{"compound": "freestanding (111)-oriented cubic Fm-3m ZrO2 thin film with a thickness of 5 cation layers", "system": "at -3% biaxial strain, bare, held to its symmetry", "method": "r²SCAN+rVV10", "remark": "not checked against measurements; keeps its phase only while its symmetry is held", "E_surf (mean of both faces, relative to the equally strained crystal) [J m-2]": 1.00, "excess energy over the strain-free bulk monoclinic polymorph (P21/c) [meV per cation]": 461.4, "E_rel with respect to the lowest minimum located for this film [meV per cation]": 28, "absolute electrostatic potential energy difference between the vacuum regions on either side of the slab [eV]": 0.00}
{"compound": "SiC", "space_group": "P63mc", "system": "Tl on Si's site at the double Shockley stacking fault (6,2) on (0001), 4H polytype, Zhdanov numbers counted towards the Si face, charge -1, relative to its hexagonal site in the bulk on the polar fault's lower-energy side", "method": "HSE06 on r²SCAN geometries (VASP)", "remark": "not checked against measurements; uncertain by about 0.01 eV from the potential step across the fault", "site energy E_site in cubic (ABC) stacking at a distance of 0.9 Å from the central plane of the fault in the anion-face direction [eV]": 0.208, "site energy at 1.6 Å from the fault center toward the cation face (cubic stacking) [eV]": 0.139, "site energy at 4.1 Å from the fault center toward the cation face (cubic stacking) [eV]": 0.069}
{"compound": "hybrid organosilica glass (SiCOH) with CH2 substituted for one in four bridging oxygens (simulation cell Si32C16O48H32)", "system": "reaction Si-O + HBr → Si-Br + H-O of one molecule with one Si-O bond, at one 1.62 Å bond picked for a low product, with the attacked Si bonded to 4 O, and the leaving O to 2 Si at an angle of 131° to the bond", "method": "r²SCAN on r²SCAN+rVV10 geometries", "remark": "the same calculation in r2SCAN+rVV10 missed its lab check on reaction energies; the glass is a bond-switching model", "ΔE_rxn (vs. free molecule + empty glass, negative = favourable) [eV]": 0.26}
{"compound": "ZrC", "space_group": "No. 225", "system": "Ru diffusion by exchange with a vacancy, on Zr's site, paired with a vacancy of Zr, rich limits set by the pure elements or spontaneous vacancies, ignoring other compounds", "method": "r²SCAN", "remark": "this method missed its lab check; a lower resting form isn't counted; a lower path may be missing; diffusion in real samples may be far faster", "activation energy for diffusion including vacancy formation in the zirconium-rich limit [eV]": 10.11, "activation energy for diffusion including vacancy formation in the carbon-rich limit [eV]": 8.96}
{"compound": "SiO2 on (110)-oriented Si0.75Ge0.25 strained to match the silicon lattice", "system": "mean line of the regular Si atoms inside the amorphous SiO2 in a stack", "method": "PBEsol on HSE06 geometries", "remark": "one small model of the interface; the frozen core made Si's shifts 12% too large in test molecules", "1σ site-to-site variation in initial-state ΔBE(Si 2p) [eV]": 0.13}
{"compound": "amorphous In-Ga-Zn oxide (In:Ga:Zn = 1:4:1)", "system": "O atom (bonded to 3 Ga at 1.87 to 1.92 Å), defect-free, quenched sample 1", "method": "r²SCAN with semicore states", "remark": "such values missed their lab check; a learned potential made the glass", "¹⁷O quadrupole coupling constant (C_Q) [MHz]": 4.61}
{"compound": "Si0.5Ge0.5(100), with OH on each dimer's Si and H on its Ge, on alternate sides of the row", "system": "surface Si atom (bonded to O, Si and 2 Ge; 1.6 Å below the surface's top heavy atom; one of 2 alike)", "method": "PBEsol ΔSCF on r²SCAN+rVV10 geometries", "remark": "one random arrangement of the alloy", "Si 2p3/2 photoelectron peak position on a vacuum-referenced binding-energy scale calibrated with one experimental line [eV]": 104.56, "ΔBE(Si 2p3/2) vs. the substrate peak [eV]": 0.79}
{"compound": "ZrB2", "space_group": "No. 191", "system": "mode I cleavage on (0001), AlB2-type structure, cut between atomic planes 1.78 Å apart, with Zr outermost on one side and B on the other", "method": "r²SCAN", "remark": "r2SCAN probably overstates the clean faces' magnetism", "cleavage stress σ at an opening of 1.05 Å (unrelaxed) [GPa]": 43.4, "cleavage stress σ at an opening of 1.4 Å (unrelaxed) [GPa]": 34.8, "cleavage stress σ at an opening of 1.9 Å (unrelaxed) [GPa]": 20.8, "cleavage stress σ at an opening of 2.6 Å (unrelaxed) [GPa]": 6.80, "cleavage stress σ at an opening of 3.6 Å (unrelaxed) [GPa]": 1.53}